Relaxed structures from a DFT study of interstitial Ag at the 90° Shockley partial in Si (Fd-3m)

They can include metastable forms and reference structures, such as a clean host or a free molecule. Learned potentials proposed many of the starting structures, and made any amorphous part.

The defect in the dipole's cell (AgSi576, net moment 1 μB), relaxed in r2SCAN:
577
Lattice="18.8433 -18.9121 -0.0004 21.0148 18.9121 -0.0003 0 0 15.3992" pbc="T T T"
Si 16.478 -12.982 0.024
Si 23.091 -12.997 0.038
Si 18.689 -12.199 0.026
Si 25.262 -12.161 0.035
Si 11.937 -9.841 0.016
Si 7.473 -6.657 0.039
Si 9.703 -5.788 0.037
Si 35.402 2.769 0.048
Si 30.765 3.402 0.021
Si 30.739 5.812 0.02
Si 32.97 6.675 0.025
Si 26.265 9.035 0.003
Si 28.497 9.858 0.019
Si 15.162 12.18 0.011
Si 21.755 12.202 0.023
Si 17.344 12.995 0.015
Si 23.97 12.989 0.035
Si 21.021 -16.157 0.079
Si 16.591 -15.34 0.053
Si 9.691 -3.373 0.06
Si 31.803 -2.913 0.059
Si 5.068 -2.755 0.092
Si 38.012 -0.395 0.112
Si 35.785 0.417 0.122
Si 8.653 2.896 0.123
Si 4.352 3.563 0.089
Si 17.249 15.344 0.053
Si 23.873 15.349 0.07
Si 19.428 16.153 0.063
Si 4.749 -0.398 0.24
Si 2.497 0.397 0.157
Si 31.44 -0.625 0.393
Si 9.091 0.618 0.527
Si 29.238 -0.611 1.363
Si 11.356 0.63 1.426
Si 15.732 -0.392 1.695
Si 26.418 -3.567 1.844
Si 13.141 -3.47 1.821
Si 19.889 -3.542 1.841
Si 28.64 -2.854 1.778
Si 15.438 -2.738 1.823
Si 22.128 -2.748 1.847
Si 17.993 0.396 1.769
Si 18.287 2.745 1.823
Si 11.778 2.912 1.784
Si 20.529 3.543 1.845
Si 13.99 3.604 1.805
Si 14.053 5.944 1.842
Si 13.131 -12.985 1.95
Si 15.351 -12.191 1.944
Si 15.307 -9.824 1.916
Si 21.95 -9.848 1.918
Si 28.521 -9.797 1.867
Si 10.823 -9.016 1.943
Si 17.535 -9.049 1.91
Si 24.146 -9.04 1.911
Si 30.721 -6.755 1.862
Si 17.556 -6.687 1.875
Si 24.16 -6.695 1.881
Si 10.827 -6.615 1.949
Si 32.911 -5.967 1.945
Si 19.787 -5.903 1.874
Si 26.367 -5.911 1.861
Si 13.083 -5.85 1.873
Si 22.524 -0.41 1.859
Si 24.873 0.337 1.909
Si 25.054 2.701 1.895
Si 27.363 3.431 1.865
Si 27.381 5.829 1.899
Si 20.637 5.903 1.873
Si 29.625 6.646 1.939
Si 16.259 6.711 1.865
Si 22.874 6.685 1.888
Si 9.69 6.799 1.86
Si 29.617 9.044 1.941
Si 16.278 9.057 1.897
Si 22.903 9.05 1.915
Si 11.897 9.834 1.866
Si 18.479 9.849 1.907
Si 25.135 9.835 1.924
Si 18.443 12.202 1.937
Si 17.719 -16.143 1.989
Si 19.912 -15.351 1.996
Si 19.798 -12.996 1.958
Si 21.994 -12.202 1.956
Si 6.318 -5.891 1.97
Si 32.848 -3.634 2.001
Si 6.244 -3.519 2.007
Si 34.996 -2.768 1.982
Si 8.463 -2.652 2.021
Si 32.042 2.716 1.951
Si 5.446 2.764 2.026
Si 34.248 3.561 1.963
Si 7.574 3.658 2.035
Si 7.513 5.99 1.966
Si 25.108 12.207 1.955
Si 20.642 12.995 1.952
Si 20.541 15.351 1.985
Si 22.739 16.144 2.001
Si 1.437 -0.405 2.076
Si 34.786 -0.401 2.061
Si 32.586 0.393 2.134
Si 39.054 0.41 2.05
Si 5.81 0.416 2.194
Si 8.088 -0.314 2.384
Si 12.371 -0.303 3.419
Si 29.283 0.372 3.531
Si 14.662 0.409 3.596
Si 29.604 -3.67 3.745
Si 12.019 -2.645 3.739
Si 19.066 -0.403 3.693
Si 21.319 0.398 3.711
Si 28.657 2.686 3.746
Si 14.998 2.753 3.72
Si 17.222 3.542 3.75
Si 10.777 3.76 3.734
Si 18.63 -9.855 3.842
Si 25.227 -9.827 3.841
Si 20.84 -9.075 3.839
Si 14.19 -9.025 3.838
Si 27.425 -9.046 3.793
Si 14.202 -6.652 3.802
Si 20.848 -6.726 3.806
Si 27.418 -6.724 3.786
Si 29.626 -5.993 3.777
Si 16.452 -5.895 3.795
Si 23.054 -5.949 3.805
Si 23.107 -3.612 3.78
Si 16.541 -3.534 3.754
Si 25.312 -2.887 3.793
Si 18.798 -2.753 3.76
Si 21.617 2.747 3.764
Si 23.887 3.525 3.776
Si 17.325 5.899 3.785
Si 23.985 5.891 3.806
Si 10.783 6.065 3.773
Si 19.543 6.694 3.8
Si 26.241 6.658 3.806
Si 12.998 6.752 3.771
Si 26.264 9.043 3.843
Si 12.997 9.075 3.788
Si 19.573 9.053 3.829
Si 15.194 9.848 3.827
Si 21.79 9.841 3.842
Si 21.019 -16.157 3.933
Si 16.585 -15.347 3.908
Si 16.47 -12.989 3.878
Si 23.09 -12.997 3.889
Si 18.68 -12.211 3.878
Si 25.262 -12.161 3.884
Si 11.958 -9.81 3.867
Si 7.475 -6.659 3.89
Si 9.704 -5.789 3.888
Si 9.693 -3.373 3.91
Si 5.069 -2.754 3.945
Si 31.73 -2.785 3.892
Si 35.395 2.768 3.907
Si 30.886 3.521 3.872
Si 4.351 3.563 3.94
Si 30.798 5.89 3.866
Si 33.013 6.723 3.875
Si 28.499 9.855 3.869
Si 15.16 12.185 3.865
Si 21.756 12.202 3.873
Si 17.343 12.995 3.865
Si 23.971 12.989 3.885
Si 17.253 15.345 3.899
Si 23.874 15.349 3.922
Si 19.43 16.156 3.916
Si 25.697 -0.6 3.974
Si 31.503 -0.417 4.024
Si 38 -0.393 3.983
Si 2.494 0.398 4.017
Si 35.765 0.417 4.005
Si 8.652 2.896 3.973
Si 4.747 -0.398 4.095
Si 9.094 0.618 4.376
Si 27.86 -0.638 5.094
Si 11.36 0.63 5.274
Si 15.736 -0.394 5.546
Si 28.463 -2.872 5.601
Si 17.997 0.394 5.618
Si 11.78 2.911 5.632
Si 27.314 3.423 5.635
Si 28.52 -9.794 5.716
Si 24.11 -6.751 5.737
Si 30.722 -6.758 5.697
Si 17.544 -6.697 5.729
Si 26.316 -6.028 5.727
Si 13.082 -5.852 5.724
Si 19.77 -5.916 5.728
Si 26.325 -3.724 5.709
Si 19.857 -3.558 5.699
Si 13.141 -3.472 5.673
Si 22.082 -2.764 5.703
Si 15.439 -2.74 5.674
Si 22.273 -0.407 5.676
Si 24.482 0.381 5.695
Si 18.287 2.742 5.671
Si 24.979 2.707 5.687
Si 20.527 3.541 5.69
Si 13.993 3.602 5.653
Si 27.36 5.821 5.707
Si 14.054 5.942 5.69
Si 20.637 5.901 5.72
Si 16.26 6.709 5.713
Si 22.873 6.685 5.732
Si 9.691 6.801 5.709
Si 16.278 9.055 5.745
Si 11.898 9.832 5.708
Si 17.708 -16.149 5.846
Si 13.122 -12.99 5.808
Si 19.788 -13.008 5.811
Si 15.343 -12.199 5.801
Si 21.983 -12.22 5.809
Si 21.928 -9.874 5.77
Si 15.301 -9.831 5.77
Si 17.527 -9.057 5.764
Si 24.121 -9.08 5.765
Si 10.819 -9.023 5.795
Si 10.825 -6.62 5.802
Si 6.319 -5.892 5.82
Si 32.892 -5.925 5.774
Si 32.821 -3.575 5.809
Si 34.995 -2.779 5.828
Si 32.03 2.72 5.836
Si 34.249 3.557 5.832
Si 7.514 5.991 5.816
Si 29.614 6.63 5.784
Si 29.613 9.033 5.795
Si 22.903 9.05 5.762
Si 25.136 9.834 5.77
Si 18.478 9.851 5.757
Si 18.44 12.206 5.79
Si 25.109 12.207 5.804
Si 20.64 12.995 5.802
Si 20.538 15.351 5.839
Si 19.903 -15.361 5.851
Si 6.246 -3.52 5.857
Si 8.466 -2.652 5.871
Si 1.426 -0.406 5.936
Si 34.704 -0.434 5.923
Si 39.037 0.404 5.92
Si 5.448 2.764 5.877
Si 7.575 3.659 5.886
Si 22.736 16.144 5.854
Si 5.814 0.417 6.045
Si 32.435 0.348 6.051
Si 8.092 -0.314 6.235
Ag 29.909 0.807 6.279
Si 12.374 -0.304 7.269
Si 27.658 0.299 7.381
Si 14.665 0.409 7.448
Si 29.57 -3.676 7.542
Si 27.412 -6.756 7.648
Si 29.607 -5.999 7.591
Si 16.438 -5.907 7.649
Si 23.129 -3.576 7.635
Si 16.528 -3.544 7.611
Si 18.782 -2.759 7.622
Si 25.337 -2.806 7.617
Si 12.02 -2.645 7.589
Si 25.452 -0.45 7.623
Si 19.026 -0.405 7.574
Si 21.259 0.405 7.609
Si 28.327 2.642 7.609
Si 21.607 2.749 7.616
Si 15 2.753 7.57
Si 17.223 3.539 7.599
Si 23.881 3.529 7.618
Si 10.781 3.76 7.583
Si 17.327 5.897 7.633
Si 10.785 6.065 7.622
Si 26.24 6.648 7.643
Si 19.544 6.693 7.648
Si 13.001 6.751 7.618
Si 12.997 9.074 7.631
Si 16.465 -12.994 7.733
Si 23.088 -13.002 7.741
Si 18.677 -12.212 7.731
Si 25.26 -12.169 7.737
Si 11.93 -9.851 7.718
Si 18.63 -9.854 7.695
Si 25.222 -9.838 7.694
Si 14.167 -9.051 7.69
Si 20.841 -9.069 7.691
Si 27.423 -9.069 7.654
Si 7.475 -6.661 7.74
Si 14.188 -6.671 7.655
Si 20.851 -6.715 7.66
Si 23.058 -5.925 7.658
Si 9.704 -5.79 7.738
Si 31.715 -2.835 7.745
Si 30.72 3.376 7.732
Si 30.72 5.798 7.725
Si 23.981 5.893 7.653
Si 32.957 6.662 7.727
Si 26.263 9.035 7.686
Si 19.573 9.052 7.678
Si 21.79 9.84 7.69
Si 15.19 9.859 7.665
Si 28.497 9.852 7.719
Si 15.15 12.2 7.694
Si 21.756 12.201 7.722
Si 17.337 12.999 7.718
Si 23.972 12.988 7.733
Si 21.018 -16.161 7.784
Si 16.575 -15.353 7.766
Si 9.694 -3.374 7.76
Si 5.07 -2.755 7.794
Si 37.946 -0.4 7.837
Si 35.382 2.759 7.77
Si 8.656 2.896 7.823
Si 4.349 3.559 7.792
Si 17.238 15.349 7.759
Si 23.875 15.348 7.772
Si 19.417 16.154 7.767
Si 4.749 -0.399 7.945
Si 2.494 0.395 7.869
Si 35.684 0.399 7.87
Si 31.241 -0.556 8.086
Si 9.1 0.618 8.226
Si 28.932 -0.623 9.113
Si 11.366 0.631 9.126
Si 15.723 -0.394 9.409
Si 30.712 -6.755 9.527
Si 26.387 -3.612 9.538
Si 13.138 -3.475 9.525
Si 28.591 -2.902 9.489
Si 15.433 -2.741 9.53
Si 22.308 -0.4 9.54
Si 17.976 0.397 9.493
Si 18.285 2.744 9.526
Si 11.784 2.913 9.483
Si 20.525 3.544 9.546
Si 13.997 3.602 9.505
Si 14.056 5.943 9.539
Si 11.894 9.834 9.548
Si 15.323 -12.214 9.649
Si 21.941 -9.858 9.62
Si 15.291 -9.844 9.619
Si 28.522 -9.807 9.572
Si 17.52 -9.063 9.614
Si 24.135 -9.054 9.614
Si 10.813 -9.029 9.645
Si 17.541 -6.701 9.58
Si 24.142 -6.714 9.582
Si 32.894 -5.954 9.623
Si 13.077 -5.856 9.575
Si 19.769 -5.914 9.581
Si 26.345 -5.946 9.562
Si 19.863 -3.556 9.553
Si 22.09 -2.755 9.559
Si 24.532 0.404 9.568
Si 24.945 2.737 9.561
Si 27.246 3.485 9.558
Si 20.635 5.903 9.572
Si 27.336 5.862 9.583
Si 29.596 6.624 9.644
Si 16.262 6.71 9.56
Si 22.872 6.686 9.583
Si 9.693 6.791 9.562
Si 22.902 9.05 9.612
Si 29.609 9.028 9.645
Si 16.277 9.057 9.585
Si 18.48 9.847 9.607
Si 25.135 9.83 9.617
Si 18.439 12.202 9.637
Si 17.71 -16.149 9.696
Si 19.905 -15.357 9.701
Si 13.097 -13.02 9.656
Si 19.793 -13.003 9.661
Si 21.988 -12.21 9.659
Si 10.823 -6.625 9.651
Si 6.319 -5.893 9.669
Si 32.818 -3.617 9.66
Si 6.246 -3.521 9.706
Si 34.965 -2.757 9.678
Si 8.466 -2.653 9.72
Si 31.957 2.67 9.68
Si 5.449 2.762 9.726
Si 34.186 3.521 9.674
Si 7.576 3.656 9.735
Si 7.514 5.987 9.667
Si 25.11 12.203 9.651
Si 20.64 12.992 9.651
Si 20.536 15.349 9.685
Si 22.734 16.14 9.701
Si 1.418 -0.41 9.779
Si 34.589 -0.41 9.806
Si 39.023 0.401 9.756
Si 5.819 0.416 9.892
Si 32.293 0.325 9.957
Si 8.095 -0.314 10.082
Si 12.373 -0.303 11.127
Si 27.973 0.305 11.133
Si 14.664 0.41 11.312
Si 29.632 -3.745 11.421
Si 12.018 -2.645 11.441
Si 19.046 -0.403 11.431
Si 25.703 -0.408 11.398
Si 28.39 2.639 11.448
Si 15.002 2.755 11.425
Si 10.78 3.758 11.434
Si 18.637 -9.848 11.542
Si 25.225 -9.832 11.541
Si 14.166 -9.052 11.54
Si 20.85 -9.057 11.539
Si 27.42 -9.055 11.496
Si 14.189 -6.671 11.505
Si 20.871 -6.699 11.507
Si 27.415 -6.737 11.484
Si 29.63 -6.048 11.46
Si 16.44 -5.906 11.5
Si 23.084 -5.899 11.503
Si 16.532 -3.543 11.462
Si 23.177 -3.544 11.477
Si 18.789 -2.756 11.474
Si 25.396 -2.754 11.459
Si 21.288 0.405 11.472
Si 21.601 2.753 11.478
Si 17.227 3.542 11.457
Si 23.862 3.542 11.492
Si 17.327 5.901 11.486
Si 23.973 5.903 11.513
Si 10.786 6.062 11.475
Si 19.548 6.689 11.505
Si 26.227 6.674 11.513
Si 12.999 6.755 11.465
Si 19.574 9.048 11.53
Si 12.994 9.079 11.477
Si 26.256 9.051 11.546
Si 15.194 9.845 11.513
Si 21.793 9.833 11.545
Si 15.158 12.179 11.54
Si 21.023 -16.159 11.63
Si 16.566 -15.353 11.608
Si 16.464 -12.993 11.577
Si 23.091 -12.999 11.589
Si 18.678 -12.207 11.578
Si 25.262 -12.164 11.585
Si 11.929 -9.854 11.568
Si 7.474 -6.66 11.59
Si 9.703 -5.79 11.587
Si 9.692 -3.374 11.61
Si 31.762 -2.879 11.619
Si 5.069 -2.757 11.641
Si 35.368 2.756 11.607
Si 30.727 3.374 11.579
Si 4.353 3.562 11.639
Si 30.721 5.79 11.575
Si 32.953 6.659 11.577
Si 28.495 9.854 11.57
Si 21.756 12.195 11.572
Si 17.336 13.001 11.561
Si 23.973 12.981 11.583
Si 23.875 15.343 11.619
Si 17.235 15.354 11.595
Si 19.416 16.154 11.61
Si 37.948 -0.399 11.679
Si 2.501 0.396 11.705
Si 35.684 0.396 11.707
Si 8.655 2.896 11.673
Si 4.752 -0.4 11.787
Si 31.305 -0.599 11.969
Si 9.094 0.618 12.076
Si 29.057 -0.611 12.959
Si 11.357 0.631 12.976
Si 28.64 -2.891 13.327
Si 15.742 -0.393 13.266
Si 11.781 2.911 13.333
Si 28.519 -9.797 13.418
Si 30.729 -6.777 13.398
Si 17.553 -6.693 13.427
Si 24.159 -6.699 13.429
Si 13.079 -5.853 13.424
Si 19.785 -5.904 13.427
Si 26.364 -5.929 13.407
Si 26.428 -3.592 13.379
Si 13.139 -3.472 13.374
Si 19.887 -3.545 13.398
Si 15.436 -2.739 13.379
Si 22.123 -2.742 13.4
Si 22.413 -0.395 13.371
Si 18.007 0.395 13.356
Si 24.679 0.396 13.363
Si 18.292 2.744 13.385
Si 24.985 2.741 13.405
Si 20.535 3.537 13.415
Si 27.284 3.482 13.382
Si 13.992 3.609 13.353
Si 14.052 5.95 13.389
Si 20.64 5.897 13.432
Si 27.348 5.859 13.428
Si 16.259 6.713 13.412
Si 9.69 6.799 13.41
Si 16.276 9.059 13.441
Si 11.9 9.818 13.408
Si 17.717 -16.144 13.534
Si 19.91 -15.351 13.544
Si 13.105 -13.013 13.503
Si 19.798 -12.996 13.506
Si 15.331 -12.208 13.496
Si 21.994 -12.202 13.506
Si 15.298 -9.838 13.467
Si 21.949 -9.848 13.467
Si 17.528 -9.056 13.462
Si 10.816 -9.025 13.493
Si 24.144 -9.042 13.461
Si 10.824 -6.621 13.5
Si 32.915 -5.987 13.478
Si 6.317 -5.892 13.519
Si 32.865 -3.66 13.518
Si 34.994 -2.765 13.534
Si 31.979 2.664 13.525
Si 34.201 3.528 13.523
Si 7.514 5.989 13.516
Si 29.605 6.632 13.489
Si 22.878 6.677 13.452
Si 22.904 9.044 13.472
Si 29.612 9.034 13.494
Si 25.135 9.831 13.481
Si 18.478 9.85 13.454
Si 18.438 12.204 13.483
Si 25.108 12.204 13.508
Si 20.64 12.992 13.498
Si 20.535 15.348 13.53
Si 22.735 16.14 13.547
Si 6.244 -3.52 13.555
Si 8.463 -2.652 13.569
Si 1.436 -0.408 13.616
Si 39.054 0.408 13.583
Si 5.449 2.763 13.575
Si 7.575 3.658 13.585
Si 34.647 -0.412 13.663
Si 5.814 0.416 13.741
Si 32.368 0.32 13.806
Si 8.091 -0.315 13.932
Si 12.365 -0.303 14.97
Si 28.098 0.33 14.982
Si 14.653 0.413 15.15
Si 27.422 -9.047 15.347
Si 27.419 -6.726 15.337
Si 29.635 -6.036 15.315
Si 16.447 -5.9 15.346
Si 29.647 -3.729 15.278
Si 16.542 -3.537 15.307
Si 23.197 -3.535 15.322
Si 18.803 -2.751 15.317
Si 25.423 -2.746 15.301
Si 12.017 -2.645 15.289
Si 19.114 -0.404 15.284
Si 25.809 -0.409 15.251
Si 21.398 0.387 15.331
Si 21.64 2.741 15.337
Si 28.437 2.666 15.285
Si 14.995 2.757 15.271
Si 17.218 3.546 15.303
Si 10.778 3.76 15.283
Si 17.323 5.903 15.336
Si 10.784 6.064 15.323
Si 12.998 6.754 15.322
Si 12.996 9.077 15.34
Si 18.645 -9.84 15.39
Si 25.227 -9.828 15.39
Si 14.175 -9.043 15.387
Si 20.858 -9.05 15.387
Si 14.195 -6.663 15.352
Si 20.882 -6.692 15.354
Si 23.096 -5.891 15.35
Si 23.918 3.503 15.364
Si 23.995 5.876 15.376
Si 26.25 6.646 15.376
Si 19.542 6.696 15.352
Si 19.571 9.054 15.378
Si 15.196 9.845 15.374
Si 21.789 9.841 15.394
